Computed values

## LaMnRuP2 (lanthanum manganese ruthenium phosphide) in I-4m2, tetragonal, (1 0 0)-oriented surface, 6.0 Å film
hybrid DFT (HSE06) results
net magnetization: 0.7 μB per atom

## Co-Ni compound Co3Ni in Pmmn, orthorhombic
TM results
net magnetization: 1.4 μB per atom

## SmNi2Sb2 (samarium nickel antimonide) in P4/nmm, tetragonal
PBEsol+U+SOC results
remark: not the ground state
net magnetization: 1.2 μB per atom

## MnY2AsO8 in I-4m2, tetragonal, (1 0 0)-oriented surface, 7.1 Å film
r2SCAN+rVV10 results
net magnetization: 0.2 μB per atom

## Co-Ru-Ni-Cu compound CoRuNi4Cu6 in Cm, monoclinic
DFT-PBEsol results
remark: doubtful
net magnetization: 0.2 μB per atom

## Ni-Cu compound Ni8Cu in I4/mmm, tetragonal, (1 1 0)-oriented surface, 5.2 Å film
DFT-PBEsol results
net magnetization: 0.6 μB per atom

## Tl2MnCl2Br4 in I4/mmm, (101) surface, 22.8 Å film
HISS results
net magnetization: 0.3 μB per atom

## PrAlH6 (praseodymium aluminum hydride) in R-3m, rhombohedral, (11-20)-oriented surface, 9.4 Å film
HSE03 results
net magnetization: 0.2 μB per atom

## MnRuNiGa in F-43m
hybrid DFT (HSE06) results
net magnetization: 1.1 μB per atom

## EuCo2Si2 (europium cobalt silicide) in I4/mmm, tetragonal
HSE12 results
net magnetization: 1.4 μB per atom

## CoPdNi2 in I-4m2, (100) surface, 8.9 Å film
hybrid DFT (HSE06) results
remark: doubtful: the cells may be in different spin or electronic states, so their differences needn't come from the stated change
net magnetization: 1.1 μB per atom

## NbMn2S6 (niobium manganese sulfide) in C2/m, monoclinic, nanosheet, 2 layers
HSE06+D3(BJ) results
remark: doubtful: the cells may be in different spin or electronic states, so their differences needn't come from the stated change
net magnetization: 0.7 μB per atom

## Mn-Pt-Pd compound Mn2PtPd in Pmmm, orthorhombic
OFR2 results
remark: not the ground state
net magnetization: 2.2 μB per atom

## MnHfF6 in R-3, (10-10) surface, 8.3 Å film
PBEsol+U results
net magnetization: 0.6 μB per atom

## Ru-Co compound Ru3Co2 in P-3m1, trigonal, (10-10)-oriented surface, 9.1 Å film
DFT (r2SCAN) results
net magnetization: 0.8 μB per atom

## HoNiBi in F-43m
DFT-PBEsol results
net magnetization: 1.3 μB per atom

## Co-Pd-Ni compound Co2Pd3Ni in P3m1, trigonal, (11-20)-oriented surface, 6.6 Å film
DFT (r2SCAN) results
net magnetization: 1.0 μB per atom

## Fe-Co-Ni compound Fe5CoNi4 in P4/mmm, tetragonal, (1 1 0)-oriented surface, 7.0 Å film
r2SCAN+rVV10 results
net magnetization: 2.0 μB per atom

## MnSnSe4 (manganese tin selenide) in C2/m, monoclinic
r2SCAN+rVV10 results
net magnetization: 0.5 μB per atom

## Mn2Sn3O8 in C2/m, (110) surface, 10.5 Å film
hybrid DFT (HSE06) results
net magnetization: 0.8 μB per atom

## Fe-Pt-Ni compound Fe3PtNi2, slab cut parallel to the (110) plane, about 7 Å thick (on the ordered crystal's own axes), with Mn for the outermost Fe
HISS results
net magnetization: 2.2 μB per atom

## V-Co-Ga compound VCo2Ga in Fm-3m, cubic
DFT-PBEsol results
net magnetization: 0.5 μB per atom
observed: saturation moment per atom = 0.487 μB (L2_1)

## manganese selenide (MnSe) in P6_3mc, hexagonal, (10-10)-oriented surface, 10.8 Å film
DFT-PBEsol results
remark: not the ground state; doubtful: the k-mesh, or the interpolation on it, may be too coarse
net magnetization: 2.5 μB per atom

## orthorhombic bismuth manganite, (1 0 0)-oriented surface, 5.6 Å film
DFT (r2SCAN) results
net magnetization: 0.8 μB per atom